First-principles data

Compound, Symmetry, System, Functional, Result
hexagonal K₆HgSe₄, No. 186, -, HSE06 hybrid DFT, ε_inf 3.77; refr. index 1.94; optical birefringence 0.031; reflectance in the transparent region below the gap 0.102; electronic polarizability 41.4 Å³ per formula unit
hexagonal NaSnN, No. 186, temperature: 300 K, r2SCAN+rVV10, "κL,a 21 W m⁻¹ K⁻¹; lattice thermal conductivity along [010] 21 W m⁻¹ K⁻¹; phonon thermal conductivity parallel to c 4.6 W m⁻¹ K⁻¹"
cubic Pd₂In₂O₇, No. 227, -, r2SCAN meta-GGA, highest phonon frequency ω_max 738 cm^-1; average phonon frequency 385 cm^-1; θD (from mean phonon frequency) 739 K; largest phonon band gap 65 cm^-1; zero-point energy 71.6 meV per atom; specific heat at constant volume at 298 K 0.365 J/(g K)
Ca2GeO4, Fddd, -, HSE06 hybrid DFT, ε_inf 2.97; refr. index 1.72; optical birefringence 0.017; reflectance in the transparent region below the gap 0.071; electronic polarizability 9.24 Å³ per formula unit
monoclinic Sr₃Co₂TaO₉, No. 5, -, r2SCAN+U and HSE06, static εr 50.3
tetragonal Ba₄Sb₂O, No. 107, -, r2SCAN+rVV10, specific heat at constant volume at 298 K 0.209 J/(g K)
tetragonal BeP₂, No. 92, -, r2SCAN meta-GGA, one-dimensional r.m.s. amplitude of vibration of beryllium atoms at 0 K 0.064 angstrom; one-dimensional r.m.s. amplitude of vibration of phosphorus atoms at 0 K 0.046 angstrom
trigonal BaSnTeO₆, No. 163, temperature: 300 K, r2SCAN meta-GGA, 50% quantile of the κL-weighted phonon frequency distribution for a 100 nm grain size 71 cm^-1; 90% quantile of the κL-weighted phonon frequency distribution for a 100 nm grain size 244 cm^-1